Relaxed structures from a DFT study of Ag on Ga's site in GaAs (F-43m)

They can include metastable forms and reference structures, such as a clean host or a free molecule. Learned potentials proposed many of the starting structures, and made any amorphous part.

A periodic cell (AgAs128Ga127, charge -1, net moment 1 μB), relaxed in r2SCAN:
256
Lattice="-11.3357 11.3357 11.3357 11.3357 -11.3357 11.3357 11.3357 11.3357 -11.3357" pbc="T T T"
As 12.748 9.921 -9.914
Ga 11.334 8.501 -8.502
Ga 8.502 11.34 -8.504
As 7.085 7.083 -7.085
As 9.923 9.921 -7.089
Ga 5.662 5.672 -5.664
Ga 8.51 8.501 -5.676
Ga 14.165 8.5 -5.671
Ga 5.671 11.337 -5.672
As 9.92 7.084 -4.252
As 15.581 7.083 -4.256
As 7.099 9.921 -4.266
As 7.079 4.258 -4.246
As 4.248 7.086 -4.248
Ga 5.685 8.507 -2.853
Ga 5.661 2.84 -2.829
Ga 11.329 2.853 -2.815
Ga 2.821 5.68 -2.821
Ga 8.499 5.672 -2.83
Ga 14.165 5.664 -2.838
Ga 11.336 8.501 -2.833
Ga 2.841 11.342 -2.836
Ga 8.506 11.338 -2.838
Ga 5.672 14.175 -2.84
Ga 2.837 17.008 -2.839
As 4.283 9.925 -1.45
As 7.078 1.423 -1.409
As 12.749 1.418 -1.418
As 15.579 4.246 -1.422
As 4.245 4.255 -1.414
As 9.916 4.266 -1.401
As 1.414 7.087 -1.398
As 7.083 7.087 -1.418
As 12.754 7.085 -1.416
As 9.918 9.918 -1.417
As 7.092 12.758 -1.423
As 4.255 15.593 -1.422
As 1.416 18.419 -1.416
Ga -0.003 0.004 0.001
Ga 5.663 0.002 0.005
Ga 2.826 2.84 0.004
Ga 8.499 2.838 0.005
Ga 14.165 2.83 -0.001
Ga 19.828 2.831 -0.009
Ga 5.66 5.675 0.005
Ga 11.335 5.676 0.009
Ga 17 5.66 -0.006
Ga 8.497 8.504 0.001
Ga 2.847 8.55 -0.019
Ga 0.049 11.318 0.018
Ga 5.67 11.345 -0.009
Ga 11.335 11.333 0.003
Ga 2.841 14.172 -0.007
Ga 0.002 16.998 0.001
Ga 2.825 19.837 0.009
As 7.084 -1.417 1.418
As 18.42 -1.418 1.417
As 4.247 1.419 1.419
As 9.918 1.417 1.418
As 15.571 1.402 1.415
As 18.386 4.218 1.411
As 1.406 4.258 1.406
As 7.082 4.254 1.419
As 12.753 4.252 1.419
As 4.242 7.095 1.406
As 9.915 7.089 1.422
As 1.491 9.937 1.399
As 7.079 9.92 1.415
As -1.406 12.725 1.429
As 4.283 12.786 1.411
As 1.416 15.58 1.417
As -1.417 18.416 1.418
As 4.249 18.42 1.419
Ga 5.668 -2.835 2.835
Ga 11.334 -2.834 2.835
Ga 17.003 -2.835 2.835
Ga 2.833 0.002 2.837
Ga 8.504 -0.003 2.834
Ga 14.16 -0.009 2.834
Ga -0.002 2.846 2.833
Ga 5.671 2.83 2.834
Ga 11.336 2.833 2.835
Ga 16.984 2.815 2.828
Ga 2.827 5.674 2.826
Ga 8.498 5.668 2.837
Ga 14.174 5.669 2.832
Ag -0.014 8.514 2.821
Ga 5.654 8.503 2.833
Ga 11.336 8.502 2.834
Ga 8.497 11.334 2.831
Ga 2.847 11.355 2.785
Ga 0.003 14.154 2.837
Ga 5.685 14.188 2.828
Ga -2.834 16.998 2.836
Ga 2.832 16.998 2.832
Ga -2.816 11.317 2.884
As 1.415 1.42 4.25
As 18.419 1.418 4.248
As 4.255 4.246 4.249
As -1.429 4.258 4.241
As 15.589 4.253 4.25
As -4.232 7.087 4.249
As 7.08 7.086 4.25
As 12.756 7.087 4.249
As 4.242 9.93 4.24
As 9.915 9.914 4.247
As 1.414 12.734 4.249
As 7.083 12.753 4.248
As 4.248 15.583 4.25
As 1.414 18.417 4.249
As 7.085 -4.251 4.253
As 12.75 -4.249 4.255
As 4.251 -1.417 4.253
As 9.919 -1.418 4.255
As 15.585 -1.419 4.252
As 7.088 1.413 4.254
As 12.752 1.416 4.253
As 9.918 4.25 4.253
As 1.455 7.044 4.291
As -1.435 9.937 4.326
As -1.418 15.58 4.251
Ga 11.333 -5.667 5.673
Ga 8.502 -2.836 5.674
Ga 14.168 -2.832 5.673
Ga 0.003 0.002 5.668
Ga 5.671 -0.003 5.673
Ga 11.337 -0.001 5.674
Ga -2.83 2.84 5.661
Ga 2.833 2.837 5.667
Ga 8.504 2.83 5.673
Ga 14.172 2.839 5.664
Ga -5.656 5.68 5.656
Ga -0.009 5.673 5.662
Ga 5.664 5.668 5.667
Ga 11.337 5.671 5.664
Ga -2.853 8.55 5.682
Ga 2.826 8.51 5.661
Ga 8.498 8.498 5.668
Ga -5.671 11.342 5.676
Ga 5.66 11.331 5.66
Ga 11.335 11.327 5.659
Ga -0.049 11.355 5.682
Ga -2.841 14.172 5.676
Ga 2.821 14.157 5.656
Ga 8.499 14.166 5.664
Ga -0.003 16.998 5.667
Ga 5.662 17 5.664
As 12.751 -7.083 7.088
As 9.918 -4.251 7.091
As 1.418 -1.417 7.086
As 7.089 -1.418 7.093
As 12.752 -1.417 7.091
As -1.416 1.419 7.082
As 4.252 1.417 7.087
As 9.919 1.413 7.093
As 15.59 1.422 7.078
As 1.414 4.246 7.09
As 7.084 4.249 7.087
As -4.248 4.255 7.08
As 12.754 4.256 7.079
As -7.082 7.086 7.083
As -1.429 7.095 7.077
As 4.254 7.087 7.089
As 9.918 7.083 7.086
As -4.285 9.925 7.118
As 1.406 9.93 7.077
As 7.082 9.917 7.082
As 4.245 12.749 7.08
As 9.916 12.737 7.07
As -1.424 12.786 7.118
As 1.415 15.583 7.083
As 7.079 15.582 7.078
Ga 8.495 -5.676 8.499
Ga 5.663 -2.841 8.498
Ga 11.338 -2.837 8.518
Ga 2.838 -0.003 8.506
Ga 8.517 -0.016 8.522
Ga 0 2.83 8.506
Ga 5.673 2.828 8.508
Ga 11.342 2.838 8.498
Ga -2.83 5.675 8.495
Ga 2.832 5.668 8.499
Ga 8.504 5.663 8.506
Ga -5.687 8.507 8.52
Ga -0.002 8.503 8.489
Ga 5.67 8.501 8.505
Ga 11.336 8.501 8.502
Ga -8.506 11.337 8.506
Ga -2.844 11.345 8.505
Ga 2.826 11.331 8.495
Ga 8.498 11.331 8.498
Ga 5.661 14.164 8.496
As 12.749 -9.918 9.918
As 9.912 -7.118 9.885
As 7.075 -4.256 9.91
As 4.258 -1.418 9.923
As 9.93 -1.428 9.947
As 1.419 1.413 9.923
As 7.092 1.409 9.926
As 12.757 1.427 9.909
As 4.252 4.249 9.919
As 9.919 4.243 9.923
As -1.416 4.254 9.917
As -4.252 7.087 9.918
As 1.415 7.086 9.915
As 7.087 7.082 9.922
As -7.1 9.921 9.934
As -1.419 9.92 9.914
As 4.247 9.917 9.917
As 9.918 9.918 9.919
As 7.078 12.744 9.913
Ga 11.287 -5.683 11.316
Ga 2.839 -2.836 11.337
Ga -2.83 2.838 11.333
Ga 2.838 2.83 11.339
Ga -5.665 5.672 11.334
Ga 0.003 5.668 11.333
Ga 5.671 5.663 11.339
Ga -2.833 8.504 11.331
Ga 2.833 8.498 11.333
Ga 8.504 8.501 11.338
Ga -0.003 11.335 11.332
Ga 5.663 11.331 11.333
Ga 8.52 -2.883 11.355
Ga 5.688 -0.016 11.351
Ga 8.517 2.814 11.351
As 9.901 -4.327 12.735
As 9.916 -9.914 12.751
As 4.257 -4.251 12.753
As 1.42 -1.418 12.754
As 7.113 -1.429 12.765
As -1.417 1.417 12.753
As 4.258 1.413 12.754
As 1.418 4.25 12.753
As 7.088 4.243 12.754
As -4.236 4.266 12.751
As -1.413 7.089 12.75
As 4.251 7.083 12.753
As 1.412 9.914 12.75
Ga 8.482 -5.683 14.122
Ga 5.683 -2.837 14.173
Ga 2.839 -0.001 14.172
Ga 0 2.833 14.171
Ga 5.663 2.838 14.176
Ga -2.826 5.676 14.17
Ga 2.83 5.671 14.172
As 4.257 -1.417 15.586
As 1.418 1.416 15.586
As 7.074 1.427 15.592
As -1.416 4.252 15.588
As 4.245 4.256 15.588
Ga 2.839 -2.832 17.002
Ga 2.829 2.839 17.007
As 1.417 -1.419 18.42
As 4.243 1.422 18.425
Ga -0.006 2.815 19.818

A periodic cell (AgAs128Ga127, charge -2), relaxed in r2SCAN:
256
Lattice="-11.3357 11.3357 11.3357 11.3357 -11.3357 11.3357 11.3357 11.3357 -11.3357" pbc="T T T"
Ga 11.391 8.505 -8.504
Ga 8.504 11.392 -8.504
As 7.092 7.093 -7.092
As 12.755 7.059 -7.059
As 9.923 9.924 -7.11
As 7.059 12.756 -7.059
Ga 5.677 5.677 -5.677
Ga 11.345 5.654 -5.653
Ga 8.518 8.519 -5.687
Ga 5.653 11.346 -5.653
As 7.092 4.257 -4.257
As 4.257 7.093 -4.257
As 9.921 7.088 -4.257
As 7.087 9.922 -4.257
As 12.755 4.237 -4.236
As 4.236 12.756 -4.236
Ga 5.667 2.843 -2.842
Ga 11.337 2.826 -2.825
Ga 17.022 2.817 -2.817
Ga 2.842 5.668 -2.843
Ga 8.507 5.675 -2.839
Ga 14.175 5.661 -2.827
Ga 5.674 8.508 -2.839
Ga 11.339 8.503 -2.841
Ga 2.825 11.337 -2.825
Ga 8.502 11.34 -2.841
Ga 5.66 14.176 -2.827
Ga 2.817 17.023 -2.817
As 1.448 1.449 -1.448
As 7.075 1.417 -1.417
As 12.757 1.413 -1.412
As 18.445 1.412 -1.411
As 15.592 4.248 -1.413
As 4.276 4.276 -1.42
As 9.917 4.251 -1.417
As 1.417 7.076 -1.417
As 7.098 7.099 -1.419
As 12.752 7.085 -1.417
As 4.25 9.918 -1.417
As 9.923 9.923 -1.421
As 1.412 12.757 -1.412
As 7.084 12.753 -1.417
As 4.247 15.593 -1.413
As 1.411 18.446 -1.411
Ga 2.83 2.831 -0.055
Ag -0.001 0 0
Ga 5.644 0 0.001
Ga 11.335 0 0.001
Ga 17.026 0 0.001
Ga 8.493 2.833 -0.004
Ga 14.177 2.833 0.005
Ga -0.001 5.644 0.001
Ga 5.681 5.682 -0.01
Ga 11.335 5.668 0.001
Ga 2.832 8.494 -0.004
Ga 8.509 8.51 -0.001
Ga -0.001 11.336 0.001
Ga 5.667 11.336 0.001
Ga 2.832 14.177 0.005
Ga -0.001 17.027 0.001
As 1.448 -1.448 1.449
As 7.075 -1.417 1.418
As 12.757 -1.412 1.413
As 18.445 -1.412 1.412
As -1.449 1.449 1.449
As 4.225 1.412 1.412
As 9.913 1.413 1.413
As 15.595 1.417 1.418
As 1.411 4.225 1.412
As 7.078 4.248 1.415
As 12.753 4.251 1.418
As -1.418 7.076 1.418
As 4.247 7.078 1.415
As 9.918 7.085 1.419
As 1.412 9.914 1.413
As 7.084 9.919 1.419
As -1.413 12.757 1.413
As 4.25 12.754 1.418
As 1.417 15.596 1.418
As -1.412 18.446 1.412
Ga 5.667 -2.843 2.844
Ga 11.337 -2.826 2.826
Ga 17.022 -2.817 2.818
Ga 2.83 -0.056 2.831
Ga 8.493 -0.004 2.833
Ga 14.177 0.004 2.833
Ga -0.057 2.831 2.831
Ga 5.648 2.817 2.818
Ga 11.333 2.826 2.826
Ga 17.003 2.843 2.844
Ga 2.817 5.648 2.818
Ga -2.844 5.668 2.844
Ga 8.495 5.661 2.828
Ga 14.163 5.675 2.841
Ga -0.005 8.494 2.833
Ga 5.66 8.496 2.828
Ga 11.331 8.503 2.842
Ga -2.826 11.337 2.826
Ga 2.825 11.334 2.826
Ga 8.502 11.331 2.842
Ga 0.004 14.177 2.833
Ga 5.674 14.164 2.841
Ga -2.818 17.023 2.818
Ga 2.842 17.004 2.844
As 12.755 -4.237 4.238
As 15.592 -1.414 4.248
As 1.411 1.412 4.226
As 7.078 1.414 4.248
As 4.242 4.243 4.243
As 9.915 4.237 4.238
As 1.413 7.078 4.248
As 7.078 7.079 4.244
As 4.236 9.916 4.238
As -4.238 12.756 4.238
As -1.415 15.593 4.248
As 7.092 -4.257 4.258
As 4.276 -1.42 4.277
As 9.917 -1.417 4.251
As 12.753 1.417 4.251
As -1.421 4.276 4.277
As 15.578 4.257 4.258
As -4.258 7.092 4.258
As 12.749 7.088 4.258
As -1.418 9.918 4.251
As 9.918 9.918 4.26
As 7.087 12.75 4.258
As 1.416 12.754 4.251
As 4.256 15.579 4.258
Ga -0.001 0 5.645
Ga 2.817 2.817 5.649
Ga 5.677 -5.677 5.678
Ga 11.345 -5.654 5.655
Ga 2.842 -2.843 5.668
Ga 8.507 -2.84 5.675
Ga 14.175 -2.828 5.661
Ga 5.681 -0.01 5.682
Ga 11.335 0 5.668
Ga -2.844 2.843 5.668
Ga 8.495 2.828 5.661
Ga 14.163 2.84 5.675
Ga -5.678 5.677 5.678
Ga -0.011 5.682 5.682
Ga 5.658 5.658 5.659
Ga 11.324 5.654 5.655
Ga -2.841 8.508 5.675
Ga 2.827 8.496 5.661
Ga 8.492 8.493 5.669
Ga -5.655 11.346 5.655
Ga -0.001 11.336 5.668
Ga 5.653 11.325 5.655
Ga -2.829 14.176 5.661
Ga 2.839 14.164 5.675
As 7.092 -7.093 7.093
As 12.755 -7.059 7.06
As 4.256 -4.257 7.093
As 9.921 -4.257 7.089
As 1.417 -1.417 7.076
As 7.098 -1.42 7.099
As 12.752 -1.418 7.086
As -1.418 1.417 7.076
As 4.247 1.414 7.079
As 9.918 1.418 7.086
As 1.413 4.248 7.079
As 7.078 4.243 7.079
As -4.258 4.257 7.093
As 12.749 4.257 7.089
As -7.093 7.093 7.093
As -1.421 7.099 7.099
As 4.243 7.079 7.079
As 9.915 7.059 7.06
As -4.258 9.922 7.089
As 1.417 9.919 7.086
As 7.059 9.915 7.06
As 4.257 12.75 7.089
As -7.06 12.756 7.06
As -1.419 12.753 7.086
Ga 11.391 -8.505 8.505
Ga 8.518 -5.687 8.519
Ga 5.674 -2.84 8.508
Ga 11.339 -2.842 8.504
Ga 2.832 -0.004 8.495
Ga 8.509 -0.002 8.511
Ga -0.005 2.833 8.495
Ga 5.66 2.828 8.496
Ga 11.331 2.842 8.504
Ga -2.841 5.675 8.508
Ga 2.827 5.661 8.496
Ga 8.492 5.668 8.493
Ga -5.688 8.519 8.519
Ga -0.002 8.51 8.511
Ga 5.667 8.493 8.493
Ga 11.279 8.505 8.505
Ga -2.842 11.34 8.504
Ga 2.841 11.331 8.504
Ga 8.504 11.28 8.505
Ga -8.506 11.392 8.505
As 9.923 -7.11 9.924
As 7.087 -4.257 9.922
As 4.25 -1.417 9.918
As 9.923 -1.422 9.924
As 1.412 1.413 9.915
As 7.084 1.418 9.919
As 4.236 4.237 9.916
As -1.418 4.251 9.918
As 9.918 4.26 9.919
As -4.258 7.088 9.922
As 1.417 7.085 9.919
As 7.059 7.059 9.916
As -7.111 9.924 9.925
As -1.422 9.923 9.924
As 4.259 9.918 9.919
As 9.886 9.887 9.888
Ga 5.653 -5.654 11.347
Ga 2.825 -2.826 11.338
Ga 8.502 -2.842 11.34
Ga -0.001 0 11.336
Ga 5.667 0 11.336
Ga -2.826 2.826 11.338
Ga 2.825 2.826 11.335
Ga 8.502 2.842 11.332
Ga -5.655 5.654 11.347
Ga -0.001 5.668 11.336
Ga 5.653 5.654 11.326
Ga -2.842 8.503 11.34
Ga 2.841 8.503 11.332
Ga 8.504 8.505 11.28
Ga 8.504 -8.505 11.392
Ga -8.506 8.505 11.392
As 7.059 -7.059 12.756
As 4.236 -4.237 12.756
As 1.412 -1.412 12.758
As 7.084 -1.418 12.753
As -1.413 1.413 12.758
As 4.25 1.417 12.754
As -4.238 4.237 12.756
As 1.416 4.251 12.754
As 7.087 4.257 12.75
As -7.06 7.059 12.757
As -1.419 7.085 12.753
As 4.257 7.088 12.75
Ga 5.66 -2.828 14.176
Ga 2.832 0.004 14.178
Ga 0.004 2.833 14.178
Ga 5.674 2.84 14.164
Ga -2.829 5.661 14.176
Ga 2.839 5.675 14.164
As 4.247 -1.414 15.593
As 1.417 1.417 15.596
As -1.415 4.248 15.593
As 4.257 4.257 15.579
Ga 2.817 -2.817 17.024
Ga -0.001 0 17.028
Ga -2.818 2.817 17.024
Ga 2.842 2.843 17.004
As 1.411 -1.412 18.447
As -1.412 1.412 18.447
